Task: estimate the r²SCAN result for the (100) surface of Ti3MoC4 (I4/mmm) (6.4 Å film).
Answer: DOS within ~0.2 eV of E<sub>F</sub> 0.205 states/eV per atom

Task: estimate the HISS result for the (100) surface of Ir4CuGa3 (I4/mmm) (6.4 Å film).
Answer: DOS within ~0.2 eV of E<sub>F</sub> 0.310 states/eV per atom

Task: estimate the rVV10 result for a sheet of GeTiTe3 (R-3) (1 layer).
Answer: DOS within ~0.2 eV of E<sub>F</sub> 0.626 states/eV per atom and maximum atom-resolved spin moment 0.335 μ_B

Q: What does GGA-PBEsol give for Al1 Ni2 Sc1 (110) (Fm-3m) (6.3 Å thick film) (remark: doubtful)?
A: The DOS within ~0.2 eV of E<sub>F</sub> is 0.686 states/eV per atom.

Task: estimate the WC result for the (001) surface of TiAl2 (I41/amd) (6.0 Å film).
Answer: DOS within ~0.2 eV of E<sub>F</sub> 0.433 states/eV per atom

Task: estimate the r²SCAN result for Zr<sub>2</sub>GaC MAX phase (10-10) (14.3 Å thick film).
Answer: DOS within ~0.2 eV of E<sub>F</sub> 0.432 states/eV per atom

Task: estimate the HSE result for Ga6 La2 Ni1 (111) (Fm-3m) (5.1 Å thick film).
Answer: DOS within ~0.2 eV of E<sub>F</sub> 0.516 states/eV per atom

Q: What does r²SCAN give for As1 La2 Pd2 Si1 (P-6m2)?
A: The DOS within ~0.2 eV of E<sub>F</sub> is 0.489 states/eV per atom.

Task: estimate the r²SCAN result for the (10-10) surface of Hf3Co2Au3 (P-62m) (12.0 Å film).
Answer: DOS within ~0.2 eV of E<sub>F</sub> 0.587 states/eV per atom

Q: What does r²SCAN give for Al1 Ca2 Sr1 (110) (P4/mmm) (10.7 Å thick film)?
A: The DOS within ~0.2 eV of E<sub>F</sub> is 0.848 states/eV per atom.

Task: estimate the HISS result for a freestanding sheet of P1 S2 Ti2 (R-3m) (1-layer).
Answer: DOS within ~0.2 eV of E<sub>F</sub> 0.359 states/eV per atom

Task: estimate the r2SCAN+SOC result for Pd3 Pt4 Ru1 (I4/mmm).
Answer: DOS within ~0.2 eV of E<sub>F</sub> 1.410 states/eV per atom

Q: What does optPBE-vdW give for Co1 Ni3 (110) (P4/mmm) (6.9 Å thick film)?
A: The DOS within ~0.2 eV of E<sub>F</sub> is 1.437 states/eV per atom, the spin polarization around the Fermi energy is -74.65 % and the maximum atom-resolved spin moment is 1.844 μ_B.

Task: estimate the GGA-PBEsol result for Au1 Ba1 (100) (Pnma) (16.5 Å thick film).
Answer: DOS within ~0.2 eV of E<sub>F</sub> 0.725 states/eV per atom

Task: estimate the HISS result for Mo1 Nb1 (110) (Fd-3m) (9.0 Å thick film) (remark: doubtful).
Answer: DOS within ~0.2 eV of E<sub>F</sub> 0.687 states/eV per atom

Q: What does GGA-PBEsol give for Cd1 Ge1 Li2 (Fm-3m)?
A: The DOS within ~0.2 eV of E<sub>F</sub> is 0.328 states/eV per atom and the mean Fermi speed is 8.854 10⁵ m/s.

Q: What does r²SCAN give for Ta5W (P4/mmm)?
A: The DOS within ~0.2 eV of E<sub>F</sub> is 1.069 states/eV per atom.

Q: What does SOGGA give for Ge2 Sc1 Y1 (Pmc2<sub>1</sub>)?
A: The DOS within ~0.2 eV of E<sub>F</sub> is 0.487 states/eV per atom.

Q: What does HSE give for Pt3 Zn2 (10-11) (R-3m) (4.8 Å thick film)?
A: The DOS within ~0.2 eV of E<sub>F</sub> is 0.483 states/eV per atom.

Q: What does GGA-PBEsol give for a (100)-oriented film of Ir1 Ni4 (~8 Å thick ({310} of the parent cubic lattice), outermost Ni replaced by Fe)?
A: The DOS within ~0.2 eV of E<sub>F</sub> is 1.434 states/eV per atom, the spin polarization around the Fermi energy is -17.17 % and the maximum atom-resolved spin moment is 3.076 μ_B.

Task: estimate the r²SCAN result for a (110)-oriented film of Rh1 Ta8 (roughly 14 Å in thickness, outermost Ta sites occupied by V).
Answer: DOS within ~0.2 eV of E<sub>F</sub> 1.074 states/eV per atom, spin polarization around the Fermi energy 7.25 % and maximum atom-resolved spin moment 2.455 μ_B

Q: What does PBEsol+SOC give for TiTa2Te4 (C2/m)?
A: The DOS within ~0.2 eV of E<sub>F</sub> is 0.595 states/eV per atom, the maximum atom-resolved spin moment is 0.670 μ_B and the largest single-atom μ<sub>orb</sub> (magnitude) is 0.011 μ_B.

Task: estimate the r²SCAN result for Co1 Ni1 Pt2 (110) (P4/mmm) (7.5 Å thick film).
Answer: DOS within ~0.2 eV of E<sub>F</sub> 1.037 states/eV per atom, spin polarization around the Fermi energy -53.51 % and maximum atom-resolved spin moment 2.257 μ_B

Task: estimate the optB86b-vdW result for Au2 Ca1 Sn2 Sr1 (11-20) (P-3m1) (9.6 Å thick film).
Answer: DOS within ~0.2 eV of E<sub>F</sub> 0.456 states/eV per atom

Task: estimate the HSE result for a (11-20) film of PtPdNi2 (about 8 Å thick, with Zn for the outermost Pd).
Answer: DOS within ~0.2 eV of E<sub>F</sub> 0.310 states/eV per atom, spin polarization around the Fermi energy -33.22 % and maximum atom-resolved spin moment 1.202 μ_B

Q: What does r²SCAN give for Co1 Hf2 Si2 (010) (C2/m) (5.8 Å thick film)?
A: The DOS within ~0.2 eV of E<sub>F</sub> is 0.874 states/eV per atom.

Q: What does GGA-PBEsol give for RuO3 (P6322)?
A: The DOS within ~0.2 eV of E<sub>F</sub> is 0.399 states/eV per atom.

Task: estimate the GGA-PBEsol result for Al1 Zr4 (I4/m).
Answer: DOS within ~0.2 eV of E<sub>F</sub> 1.234 states/eV per atom, Voigt–Reuss–Hill shear modulus 38.58 GPa, Hill-averaged Young's modulus 102.6 GPa, elastic constant C<sub>11</sub> 137.9 GPa, elastic constant C<sub>12</sub> 84.16 GPa and elastic constant C<sub>13</sub> 84.57 GPa

Task: estimate the vdW-DF2 result for Al1 Cu1 Pt1 (11-20) (P-3m1) (6.4 Å thick film) (remark: doubtful).
Answer: DOS within ~0.2 eV of E<sub>F</sub> 0.445 states/eV per atom

Q: What does vdW-DF-C09 give for As1 La2 Ni2 P1 (11-20) (P-6m2) (8.1 Å thick film)?
A: The DOS within ~0.2 eV of E<sub>F</sub> is 0.357 states/eV per atom.

Q: What does r2SCAN+rVV10 give for the (11-20) surface of Ag2CuAl2 (R3m) (5.7 Å film)?
A: The DOS within ~0.2 eV of E<sub>F</sub> is 0.212 states/eV per atom.

Q: What does GGA-PBEsol give for Ag1 Pd8 Zn2 (100) (C2/m) (13.1 Å thick film)?
A: The DOS within ~0.2 eV of E<sub>F</sub> is 0.840 states/eV per atom.